DFT results

With r²SCAN, we obtain for K substituting for Ba in Ba2TaSnO6 (P4/mmm) (25% K) an electronic DOS in a window of about ±0.4 eV centered on the Fermi energy of 0.081 states/eV per atom. Calculations on NbW2MoS8 (P-6m2) with LDA (remark: doubtful) yield an electronic DOS in a window of about ±0.4 eV centered on the Fermi energy of 0.189 states/eV per atom. With LDA, we obtain for monoclinic TaWGe2Si2 (No. 8) an electronic DOS in a window of about ±0.4 eV centered on the Fermi energy of 0.264 states/eV per atom. With GGA-PBEsol, we obtain for monoclinic ScInAl2N4 (No. 6) an atomic volume of 12.4 Å³/atom. With GGA-PBE, we obtain for the (010) surface of TaNbP2 (Pmm2) (14.9 Å film) (remark: doubtful: it includes the strain energy of another functional's geometry) a surface formation energy of 2.81 J/m2. Calculations on Hf3Ti2N5 (Immm) with GGA-PBEsol (remark: doubtful: it includes the strain energy of another functional's geometry) yield a formation energy from the elements of -1.93 eV per atom. With GGA-PBE, we obtain for a neutral S vacancy in beta-Zr2N2S (40-atom supercell, elemental reference states) (remark: doubtful: it includes the strain energy of another functional's geometry) a defect formation enthalpy ΔHf of 3.63 eV. With GGA-PBEsol, we obtain for orthorhombic Fe2PtPd (No. 47) (remark: without LO-TO splitting) an ω_max(Γ) of 244 cm-1. Calculations on trigonal Mn9Cu3C2N (No. 164) with PET-OMat-S (machine-learned potential) yield a formation energy from the elements of -0.04 eV per atom. Calculations on trigonal NaCu4O4 (No. 164) with GGA-PBE (remark: doubtful) yield an electronic DOS in a window of about ±0.4 eV centered on the Fermi energy of 0.709 states/eV per atom. With vdW-DF, we obtain for Te-site Sb (next to 3 W) in trigonal TaW3S6Te2 (No. 156) (with 12.5% antimony) (remark: doubtful) an electronic DOS in a window of about ±0.4 eV centered on the Fermi energy of 0.338 states/eV per atom. With GGA-PBEsol, we obtain for monoclinic TiNbSi4 (No. 11) a lattice constant a of 7.034 Å, a b-axis lattice constant of 3.575 Å, a lattice parameter c of 7.072 Å, a mass density of 4.884 g/cm^3, a mean nearest-neighbour distance of 2.500 Å and a β (conventional cell) of 104.6 °. With GGA-PBEsol, we obtain for orthorhombic NiCuZn2 (No. 47) an atomic volume of 11.9 Å³/atom. With MACE-MPA-0 (machine-learned potential), we obtain for Pb4S2TeSe (Fmm2) an atomic volume of 30.9 Å³/atom. Calculations on Sb-site Se in hexagonal NaSnSb (No. 186) (1-in-8 replacement) with HSE06 (remark: doubtful: the moment doesn't fit the electron count, so bands are partly filled on this k-mesh) yield a theoretical highest occupied to lowest unoccupied eigenvalue gap of 0.000 eV, a total magnetic moment per cell of 0.500 Bohr magnetons and a largest atomic spin magnetic moment of 0.048 Bohr magnetons. Calculations on trigonal Hf4ZrTi3S16 (No. 164) with LDA (remark: doubtful: it includes the strain energy of another functional's geometry) yield a formation energy from the elements of -1.58 eV per atom. Calculations on rhombohedral CuFe(11-20) (No. 166) (thickness t = 8.7 Å) with GGA-PBE yield an electronic DOS in a window of about ±0.2 eV centered on the Fermi energy of 0.767 states/eV per atom, a DOS spin polarization near EF of -57.73 % and a largest atomic spin magnetic moment of 3.011 Bohr magnetons. Calculations on the (11-20) surface of CaTiO2Te (P3m1) (5.5 Å film) with r²SCAN yield an ionization potential of 4.51 eV. With SevenNet-0+D3(BJ) (machine-learned potential), we obtain for the neutral Cu interstitial in tetragonal ordered In0.5Al0.5P (No. 115) (32-atom supercell, elemental reference states) a defect formation enthalpy ΔHf of 1.03 eV. With MACE-MPA-0 (machine-learned potential), we obtain for rhombohedral Cu3Zn(11-20) (No. 166) (thickness t = 3.8 Å) a surface formation energy of 1.31 J/m2. With GGA-PBE, we obtain for tetragonal PtNiSi(1 0 0) (No. 119) (thickness t = 9.7 Å) an electronic DOS in a window of about ±0.2 eV centered on the Fermi energy of 0.430 states/eV per atom. With GGA-PBEsol, we obtain for monoclinic ordered Zr0.5Ti0.5Si2 (No. 13) an electronic DOS in a window of about ±0.4 eV centered on the Fermi energy of 0.360 states/eV per atom. With RPBE, we obtain for Sb substituting for W in a sheet of WTe2 (1 in 12) a work function φ of 4.27 eV. Calculations on orthorhombic TiWSi4(1 1 0) (No. 22) (thickness t = 8.0 Å) with LDA yield a theoretical band gap of 0.00 eV. With PBE+D3(BJ), we obtain for monoclinic ordered SnS1.5Se0.5 (No. 8) a lattice constant a of 13.37 Å, a b-axis lattice constant of 3.707 Å, a lattice parameter c of 6.410 Å, a mass density of 4.910 g/cm^3, a mean nearest-neighbour distance of 2.602 Å and a β (conventional cell) of 118.5 °. Calculations on rhombohedral ordered ZnSe0.5Te0.5(11-20) (No. 160) (thickness t = 8.3 Å) with LDA yield a CBM depth below vacuum of 3.78 eV. With HSE03, we obtain for MgO(0 0 1) (thickness t = 6.3 Å) a theoretical band gap of 4.60 eV. When bulk MgO (Fm-3m) is measured, the band gap is 7.8 eV (direct). Calculations on Gd3AlC (Pm-3m) with GGA-PBE yield a net magnetization of 4.25 Bohr magnetons per atom. With r²SCAN, we obtain for rhombohedral PtHg2GaPb2 (No. 166) an electronic DOS in a window of about ±0.4 eV centered on the Fermi energy of 0.350 states/eV per atom. Calculations on cubic CuNi3Al4 (No. 229) with EAM (force field) yield a bulk modulus B0 of 77 GPa. Calculations on rhombohedral ordered AlP0.2As0.8 (No. 160) with GGA-PBE yield a lattice constant a of 4.022 Å, a lattice parameter c of 49.25 Å, a mass density of 3.362 g/cm^3, a mean nearest-neighbour distance of 2.450 Å and a minimum distance between any two atoms of 2.388 Å. With GGA-PBEsol, we obtain for a sheet of CdBr2 an ionization potential of 7.35 eV.